DFT results

Within r2SCAN, a ZnLaPO(101) slab (No. 129) (7.3 Å thick layer) is found to have an electron affinity of 1.56 eV.
Within PBEsol, a Ti-for-Sn substitution in a sheet of HfZrSnS$_{6}$ (hafnium zirconium tin sulfide) (1 of 4 replaced) is found to have an electron affinity of 5.83 eV.
The (11$\bar{2}$0) surface plane of Pb$_{2}$CdSn$_{2}$S$_{5}$ (lead cadmium tin sulfide) (No. 166) (6.1 Å thick layer) was studied in HSE03, where its electron affinity equals 4.43 eV.
Within HISS, the (11-20) surface of Hg2Zn3SeTe4 (R3m) (6.5 Å film) is found to have an electron affinity of 3.73 eV.
Within HISS, the (11-20) surface of RbHgTlCl6 (P312) (13.6 Å film) is found to have an electron affinity of 4.72 eV.
an Al$_{6}$PAs$_{5}$(010) slab (No. 8) (18.0 Å thick layer) was studied in LDA, where its electron affinity equals 4.69 eV.
The (101) surface of Tl2PtCl4Br2 (I4/mmm) (11.4 Å film) was studied in PBEsol, where its electron affinity equals 5.19 eV.
an orthorhombic PbCl$_{2}$(110) slab (7.2 Å thick layer) was studied in HSEsol, where its electron affinity equals 2.95 eV.
Within r2SCAN, an AlInBP$_{3}$(11$\bar{2}$0) slab (No. 156) (9.3 Å thick layer) is found to have an electron affinity of 4.40 eV.
Within MS-B86bl, a (11$\bar{2}$0) thin film of ordered Hg$_{0.5}$Zn$_{0.5}$S (film thickness ~8 Å, plane indexed on the ordered lattice) is found to have an electron affinity of 4.12 eV.
The (010) surface of Cd5S2Se2Te (Cm) (4.3 Å film) was studied in SCAN+rVV10, where its electron affinity equals 3.68 eV.
Within PBEsol+D3(BJ), a nanosheet of ordered BiSbS$_{1.5}$Te$_{1.5}$ is found to have an electron affinity of 4.86 eV.
Within vdW-DF, the (110) surface plane of Rb$_{2}$AgRhCl$_{6}$ (rubidium silver rhodium chloride) (No. 225) (14.0 Å thick layer) is found to have an electron affinity of 5.41 eV.
Within HSE06, a sheet of h-BN (P63/mmc) (1 layer) is found to have an electron affinity of 0.95 eV. In the lab, BN (cubic, F-43m) shows an electron affinity of -0.3 eV.
The (110) surface of NaO (Cmce) (8.6 Å film) was studied in PBEsol, where its electron affinity equals 1.25 eV.
The (010) surface of Lu2Si2O7 (P21/c) (15.9 Å film) was studied in PBEsol+D3, where its electron affinity equals 2.51 eV.